DFT results

formula  space group  system  theory  remark  electron band mass [mₑ]
Cd4HgS3Te2  Cm  -  HISS  -  0.13
AlNbO4  I41md  -  vdW-DF2  -  1.74
Mg2Ge2SbAs2P  C2  -  DFT (PBEsol)  -  0.09
KTl2Br3  Immm  -  r2SCAN+SOC  doubtful  0.67
ZrS2  R-3m, #166  2D sheet, 2 layers  HSE06+D3  -  0.48
TlNbOBr4  C2, #5  2D sheet, 1 layer  HSEsol  -  0.57
Hg2MgZn3SSe5  Cm, #8  -  DFT (r2SCAN)  -  0.11
SbTeBr  P3m1, #156  -  rVV10  -  0.17